Computed values

A Ti_i center in BN (boron nitride) [F-43m] was studied in DD-RSH-CAM, where its distance from the Ti atom to its nearest neighbour, N (charge +4) equals 1.74 Å, its distance from the Ti atom to its nearest neighbour, N (charge +3) equals 1.76 Å, its distance from the Ti atom to its nearest neighbour, N (charge +2) equals 1.64 Å, its distance from the Ti atom to its nearest neighbour, B (charge +1) equals 1.86 Å, its distance from the Ti atom to its nearest neighbour, B (charge 0) equals 1.88 Å and its distance from the Ti atom to its nearest neighbour, B (charge -1) equals 1.85 Å.
Within DD-RSH-CAM, a Ti_Si center in β-silicon nitride (remark: this charge state isn't settled) is found to have a distance from the Ti atom to its nearest neighbour, N (charge -2) of 1.98 Å, a displacement of the Ti atom from the lattice site (charge -2) of 0.29 Å, a distance from the Ti atom to its nearest neighbour, N (charge -3) of 1.97 Å and a displacement of the Ti atom from the lattice site (charge -3) of 0.36 Å.
Ti on Y's site in YAl3N4 [Cm] (an ordered alloy) was studied in DD-RSH-CAM, where its distance from the Ti atom to its nearest neighbour, N (charge +1) equals 1.86 Å, its displacement of the Ti atom from the lattice site (charge +1) equals 0.02 Å, its distance from the Ti atom to its nearest neighbour, N (charge 0) equals 1.96 Å and its displacement of the Ti atom from the lattice site (charge 0) equals 0.01 Å.
Within r²SCAN, a Ti_i center in wurtzite gallium nitride (remark: this charge state isn't settled) is found to have a distance from the Ti atom to its nearest neighbour, N (charge +1) of 1.96 Å.